{"formula": "orthorhombic K2GeAs2", "sg": "Ibam, no. 72", "xc": "r²SCAN+rVV10", "G [GPa]": 10.6, "Young's modulus (Y) [GPa]": 27.7, "Poisson's ratio ν": 0.31, "ρ_calc [g/cc]": 3.31, "incompressibility K [GPa]": 24.1, "universal anisotropy index (5G_V/GR + KV/KR − 6)": 3.7}
{"formula": "rhombohedral ordered Cs0.5K0.5InI4", "sg": "R-3, no. 148", "xc": "r²SCAN+rVV10 shifted to the HSE06 gap", "lowest photon energy with direct absorption coefficient α_dir ≥ 1 μm⁻¹ [eV]": 3.48, "computed E_onset − Eg [eV]": 0.02, "lowest photon energy with direct absorption coefficient α_dir ≥ 10 μm⁻¹ [eV]": 3.78, "direct-transition absorption coefficient α(589 nm) [per μm]": 0.00, "ideal solar cell efficiency for a 0.5 μm thick absorber with direct absorption only [%]": 1.3}
{"formula": "tetragonal Ti2MnIr2CuAl2", "sg": "P-4m2, no. 115", "xc": "DFT-r2SCAN", "B0 [GPa]": 211}
{"formula": "rhombohedral Ba2Pt6BSb", "sg": "R-3m, no. 166", "case": "121Sb Mössbauer spectrum", "xc": "DFT-r2SCAN", "Sb isomer shift δ (vs. InSb) [mm/s]": 2.93, "Mössbauer quadrupole coupling of antimony [mm/s]": 2.70, "principal EFG component Vzz at the Sb site [×10²¹ V/m²]": -6.15, "EFG asymmetry (Sb)": 0.00}